Simulation summary

crystal  system  theory  remark  result
clean, distorted cubic TaN(100) surface  surface Ta atom (bonded to 5 N, and to C of the adsorbate; 0.6 Å below the adsorbate-free surface's top heavy atom) beside intact adsorbed CF3COOH, adsorption density 0.65 nm⁻²  r2SCAN ΔSCF on r2SCAN+rVV10 geometries  its lab check passed, but had no case like this; the thin slab distorts; the surface is metastable, as it has a lower form; the slab is probably too thin, so it may be 0.4 eV off  ΔBE(Ta 4f7/2) vs. the substrate peak -0.46 eV; initial-state component of the Ta 4f7/2 binding energy shift with respect to the substrate line -0.61 eV; screening component of the substrate-referenced tantalum 4f7/2 binding-energy shift 0.15 eV
hydroxylated wurtzite ZnO(10-10), with 3.0 terminal OH, 3.0 bridging OH and 3.0 H2O per nm²  Ta atom (in C8H24N4Ta; bonded to 4 N, and to O of the surface) of the adsorbed product of the step O-H* + Ta(NMe2)5 → O-Ta(NMe2)4* + HNMe2, coverage 0.75 per nm²  PBEsol ΔSCF on r2SCAN+rVV10 geometries  not checked against measurements; the product may have lower forms; less sure for a transition metal in a compound  ΔBE of Ta 4f7/2 vs. 5-fold N-coordinated Ta in gas-phase Ta(N(CH3)2)5 -0.42 eV
amorphous Al2O3 with 7.2 OH groups/nm²  Ta atom (in C16H41N4Ta; bonded to 4 N, and to O of the surface) of reacted Ta(NtBu)(NEt2)3 (turned into C16H41N4Ta (with H2 from the slab, on O)), adsorption density 0.45 nm⁻²  HSE06 ΔSCF on r2SCAN+rVV10 geometries  not checked against measurements; one small patch, and a learned potential made the glass; the surface is metastable, as it has a lower form; other products may be lower; less sure for a transition metal in a compound  core-level Ta 4f7/2 binding-energy shift (relative to Ta bonded to 4 N in gaseous Ta(NtBu)(NEt2)3) 0.79 eV
amorphous Ta2O5 with 4.7 OH per nm²  surface Ta atom (bonded to 5 O, and to O of the adsorbate; 3.8 Å below the adsorbate-free surface's top heavy atom) beside intact adsorbed MeOH, coverage 0.79 per nm²  HSE06 ΔSCF on r2SCAN+rVV10 geometries  its lab check passed, but had no case like this; one small patch, and a learned potential made the glass; the surface is metastable, as it has a lower form; less sure for a transition metal in a compound  ΔBE(Ta 4f7/2) vs. the substrate peak -0.24 eV